Simulation summary

F-terminated monoclinic HfO2(001) (7.6 bridging F/nm²), surface Hf atom (bonded to 4 O, 2 F and H; 1.1 Å below the adsorbate-free surface's top heavy atom) beside intact adsorbed SiH4, coverage 0.95 per nm² | PBEsol ΔSCF on r2SCAN+rVV10 geometries (remark: its lab check passed, but had no case like this; one of several forms of this termination; the surface is metastable, as it has a lower form; less sure for a transition metal in a compound) | Hf 4f7/2 binding energy shift relative to the substrate peak 0.13 eV